First-principles data

| Formula | Symmetry | System | Theory | Remark | Result |
|---|---|---|---|---|---|
| Sc2CuAuGa2 | Pmc21 | - | PET-MAD-S 1.6 (machine-learned potential) | - | E_form -0.69 eV per atom |
| PdAg intermetallic | P6̄m2, no. 187 | (112̄0) facet, d_slab = 4.2 Å | BLYP | doubtful: it includes the strain energy of another functional's geometry | specific surface energy 0.76 J/m^2 |
| half-Heusler IrTiAs | - | - | r2SCAN meta-GGA | - | E_form -0.97 eV per atom |
| sodium lithium telluride NaLiTe | Pnma, no. 62 | (100) facet, d_slab = 11.4 Å | r2SCAN meta-GGA | - | computed minimum direct band gap 2.172 eV |
| MgZn7SSe7 | Cm | neutral Mg interstitial, 32-atom cell, from the pure elements | GGA-PBEsol | - | formation enthalpy 1.63 eV |
| Ag₄TeO₅ | I4/m, no. 87 | (001) facet, d_slab = 7.8 Å | r2SCAN meta-GGA | - | electron affinity 5.26 eV |
| Hf5MoSi4 | P4/m | neutral Hf interstitial, 30-atom cell | MS1 | - | density of electronic states g(E) within roughly 0.4 eV on either side of the Fermi level 0.492 states/eV per atom |
| AgAl | Fd-3m | (001) surface, 4.0 Å film | r²SCAN+D4 | doubtful: the k-mesh, or the interpolation on it, may be too coarse | density of electronic states g(E) within roughly 0.2 eV on either side of the Fermi level 0.420 states/eV per atom |
| ordered Mg₀.₅Cd₀.₅Se | P4̄m2, no. 115 | P substitutional on Se, 1 in every 16 substituted | MACE-MPA-0 (machine-learned potential) | - | energy of substitution 1.54 eV |
| ordered Ta₂.₅Nb₁.₅N₃ | C2/m, no. 12 | - | HSEsol | - | density of electronic states g(E) within roughly 0.4 eV on either side of the Fermi level 0.271 states/eV per atom; E_mix (ref. Nb₄N₃ and Ta₄N₃, both I4/mmm) 3.960 meV atom⁻¹ |
| TaLaN₂O | Pbcm, no. 57 | (010) facet, d_slab = 5.6 Å | SevenNet-l3i5 (machine-learned potential) | - | specific surface energy 1.04 J/m^2 |
| Y₂Rh₃Au intermetallic | R3̄m, no. 166 | Ni substitutional on Au, 1 in every 4 substituted | BEEF-vdW | doubtful: it includes the strain energy of another functional's geometry | energy of substitution -0.11 eV |
| Hf₂CN₄ | P3̄m1, no. 164 | - | rMS-RPBEl | - | computed energy gap 2.63 eV |
| MgLaGa2Al | I-4m2 | - | MACE-MPA-0 (machine-learned potential) | without LO-TO splitting | highest phonon wavenumber at q = 0 (without LO–TO splitting) 258 cm⁻¹ |
| titanium niobium tantalum carbide TiNb₂TaC₄ | P4/mmm, no. 123 | Mo substitutional on Ta, 1 in every 4 substituted | r2SCAN meta-GGA | - | density of electronic states g(E) within roughly 0.4 eV on either side of the Fermi level 0.339 states/eV per atom |
| Hf4C2AsTe | P-6m2 | (11-20) surface, 3.4 Å film | HSE12s | - | computed energy gap 0.00 eV |